DFT results

Pt5Cu4Sb in C2/m was studied in r2SCAN, where its net moment equals 0.00 μB/atom.
Within r2SCAN, RbAlGe$_{2}$O$_{6}$ in C2/m, monoclinic is found to have a volume of 14.3 Å³/atom.
RaB$_{2}$O$_{3}$F$_{2}$ in P31m, trigonal was studied in HSE06, where its calculated band gap equals 7.90 eV.
NbNi$_{2}$ in Fd-3m, cubic was studied in r2SCAN, where its largest atomic moment equals 0.55 μB, its magnetisation equals 0.43 T, its size of the spin polarisation at Fermi level equals 11 % and its lead of parallel spins over the best other order equals 34 meV per magnetic atom.
TaFeAs in Pnma, orthorhombic (without spin polarization) was studied in r2SCAN, where its energy of formation equals -0.26 eV/atom.
Within PBE, CrVBO7 in P21 is found to have a density of 2.34 g/cm³, an energy above competing phases of 6 meV/atom and a cohesive energy of 5.83 eV/atom.
Within r²SCAN+U, NaMnF$_{3}$ in Fdd2, orthorhombic is found to have a density of 3.14 g/cm³ and an energy above competing phases of 66 meV/atom. When NaMnF3 (Pnma) is measured, the density is 3.48 g/cm³.
Within r2SCAN, LaPtZn in Pnma is found to have a density of 10.31 g/cm³, an energy above competing phases of -29 meV/atom, a cohesive energy of 4.67 eV/atom and a states at Fermi level of 0.67 per eV per atom.
Dy$_{6}$O$_{8}$(O$_{2}$) in C2/m, monoclinic was studied in r2SCAN (remark: 4f moments left out), where its net moment equals 0.00 μB/atom.
Within r²SCAN+U, CoCrCl$_{4}$ in Fdd2, orthorhombic is found to have a net moment of 0.17 μB/atom.
Within HSE06, Li$_{2}$SrBeF$_{6}$ in F222, orthorhombic is found to have a net moment of 0.00 μB/atom.
Within r2SCAN, Ni3Sb2S2 in C2/m is found to have an energy of formation of -0.33 eV/atom.
CsRbV$_{2}$H$_{6}$ in P-6m2, hexagonal was studied in r²SCAN+rVV10, where its net moment equals 0.00 μB/atom.
Within PBE, double perovskite NaLa$_{2}$IrO$_{6}$ is found to have a largest atomic moment of 0.81 μB, a magnetisation of 0.17 T, a size of the spin polarisation at Fermi level of 100 % and a lead of parallel spins over the best other order of 4 meV per magnetic atom.
Cu2ZnAl3 in Cmcm was studied in r2SCAN, where its energy of formation equals -0.10 eV/atom.
CuNiF$_{6}$ in R-3, rhombohedral was studied in r²SCAN+U, where its density equals 4.37 g/cm³ and its energy above competing phases equals 21 meV/atom.